Simulation summary

| Formula | Symmetry | Functional | ρ_calc [g/cc] | ⟨d_NN⟩ [Å] | Lattice constant a [Å] | Unit-cell parameter c [Å] | Mean distance between the lead site and the 4 closest atoms [Å] |
|---|---|---|---|---|---|---|---|
| trigonal PbZn5S5Se | No. 156 | DFT-PBEsol | 4.935 | 2.375 | 3.860 | 20.17 | 2.796 |